HISS run on near-interfacial Ga_i defect in an a-Al2O3/a-InGa3Zn2O8 stack, 1.3 Å into the amorphous InGa3Zn2O8 from interface 1, bonded to 4 O at charge +3, bonded to 1 Ga + 3 O at charge +1 (remark: one site in one model; one charge is only metastable; includes a wider rearrangement of the stack; the defect moves or rebonds away from this site; not converged with the cell's size; an unsure charge correction; the same calculation in HSE06 missed its lab check) finished: ε(+3/+2) − E_VBM, a-InGa3Zn2O8 = 5.22 eV, ε(+3/+1) − E_VBM, a-InGa3Zn2O8 = 4.02 eV
TASK run on near-interfacial O_i defect in an a-HfO2/a-InGa3Zn2O8 stack, 3.4 Å into the amorphous HfO2 from interface 2, bonded to 2 Hf + 1 O at charge +2, bonded to 3 Hf at charge -2 (remark: one site in one model; the glass itself may hold the carrier; includes a wider rearrangement of the stack; the defect moves or rebonds away from this site; not converged with the cell's size; its depth differs with its charge; the same calculation in HSE06 missed its lab check) finished: ε(+1/-2) − E_VBM, a-InGa3Zn2O8 = 0.53 eV